DFT results

Task: estimate the PBEsol ΔSCF on r²SCAN+rVV10 geometries result for an F atom (in F4Mo; bonded to Mo, and to Al of the surface) of reacted MoF6 (split into F4Mo (on Al and O) and 2 × F (on Al)) on pristine (0001) facet of α-phase Al2O3 (at a coverage of 0.73/nm²) (remark: its lab check passed, but had no case like this; other products may be lower).
Answer: EB(F 1s) (adsorbate-free surface E_vac = 0, calibrated to one experimental line) 691.04 eV